According to r2SCAN, Cd4SSe2Te (Pm) (ε_biax = -1% in the (001) plane) has an electron effective mass m* of 0.11 m₀.

According to PBE+U, ScV2F11 (I4/mcm) has a V/N of 12.8 A^3/atom.